[DFT-r2SCAN] SmCo2In in Pmma: max. spin moment in a sphere (excl. 4f moments) = 1.93 Bohr magnetons
[DFT-r2SCAN] TbTi₂Ga₄ in I4/mmm: max. spin moment in a sphere (excl. 4f moments) = 0.77 Bohr magnetons
[DFT-r2SCAN] PrCr₄Al₈ in I4/mmm: max. spin moment in a sphere (excl. 4f moments) = 2.99 Bohr magnetons, energy difference E_non-AM − E_AM between the most stable non-altermagnetic and altermagnetic orders = -196 meV per magnetic atom
[r²SCAN+U] Sr₂SmCu₂TaO₈ in P4/mmm: max. spin moment in a sphere (excl. 4f moments) = 0.61 Bohr magnetons
[DFT-r2SCAN] Ba₂SmOsO₆ in Fm3̄m: max. spin moment in a sphere (excl. 4f moments) = 1.34 Bohr magnetons
[DFT-r2SCAN] double perovskite Ba₂ErRuO₆: max. spin moment in a sphere (excl. 4f moments) = 1.57 Bohr magnetons